Q: What does HSE06 give for ZrTi2Ag3Zn3In3 in Cmm2, orthorhombic?
A: The DOS within ~0.4 eV of EF is 0.404 states/eV per atom and the formation energy referenced to the P4mm phases of TiAgZnIn and ZrAgZnIn is 2.904 meV atom⁻¹.

Q: What does PET-OMat-S (machine-learned potential) give for AgCuCdSiSe4 in I-4 (on the lattice of AgCuZnSiSe4)?
A: The lowest zone-centre optic mode frequency (negative when imaginary) is 25.05 1/cm.

Task: estimate the r²SCAN+rVV10 result for Ru2Al3 in I4/mmm (+3.38% shear strain between [100] and [001]).
Answer: DOS within ~0.2 eV of EF 0.249 states/eV per atom

Q: What does LDA give for ZnZr2Sn in I4/mmm, tetragonal?
A: The formation energy is -0.46 eV per atom.

Task: estimate the r²SCAN-L result for TaMoCo2 in Cmmm.
Answer: DOS within ~0.2 eV of EF 0.954 states/eV per atom and ⟨vF⟩ 3.864 10⁵ m/s

Task: estimate the LDA result for SnPb3 in Pm-3m, cubic (remark: doubtful).
Answer: mixing energy relative to Pb and Sn in the Fm-3m structure 9.748 meV atom⁻¹, transverse elastic wave velocity in the polycrystal 1.088 km s⁻¹ and elastic-constant Debye temperature TD 120.3 K

Task: estimate the PET-OMat-S (machine-learned potential) result for TiAl3Co4 in Im-3m, cubic.
Answer: formation energy -0.58 eV per atom

Task: estimate the rMS-RPBEl result for Sc3Ti3Ru2Al4 in I4/mmm, tetragonal (+6.75% shear strain between [100] and [001]).
Answer: DOS within ~0.4 eV of EF 0.732 states/eV per atom, strain energy Es 20.58 meV atom⁻¹ and σ_shear 5.955 GPa

Task: estimate the LDA result for Sc2SiGeSe6 in R3.
Answer: theoretical smallest valence-to-conduction band gap at the same k-point 1.210 eV

Q: What does HSE06 give for Hf2MoSiC4 in P3m1, trigonal?
A: The DOS within ~0.2 eV of EF is 0.197 states/eV per atom, the GH is 33.27 GPa, the VRH Young's modulus is 94.26 GPa, the stiffness matrix element C11 is 278.1 GPa, the stiffness matrix element C12 is 136.9 GPa and the stiffness matrix element C13 is 126.9 GPa.

Task: estimate the r²SCAN result for WMoO6 in R3m.
Answer: volume 14.1 Å^3/atom

Task: estimate the LDA result for Cr2AlGaS6 in Cm, monoclinic.
Answer: highest spin moment of any atom 3.123 μ_B